Calculated properties

Compound & Symmetry & Case & Functional & Result \\
\hline
Au4In & I4/m & - & HISS+SOC & calculated bandgap energy 0.0 eV \\
MgMoF6 & P63/mmc & - & GGA-PBEsol & cell volume per atom 14 Å³/atom \\
TiNiAl2 & P4/mmm & - & r²SCAN & DOS near E_F (about ±0.2 eV) 0.452 states/eV per atom; mean Fermi velocity ⟨v_F⟩ 4.365 10⁵ m/s \\
GeSSe & I212121 & - & r²SCAN & calculated bandgap energy 2.2 eV \\
Na2AgAuSe2 & P-6m2 & - & r²SCAN & crystallographic density D_x 6.204 g/cm³; mean nearest-neighbor separation 2.795 angstrom; length of lattice vector a 4.453 angstrom; c lattice constant 7.930 angstrom; average distance from the Se site to its 3 nearest neighbors 2.571 angstrom \\
C10H4F2O2Se & Pnma & - & optPBE-vdW & cell volume per atom 12 Å³/atom \\
FrKAlAgCl6 & F-43m & - & RS-DDH & calculated bandgap energy 4.9 eV \\
Mn3FeB3C & Pm & +1.6% biaxial strain in the (001) plane & HISS & net magnetic moment μ 1.4 μB per atom \\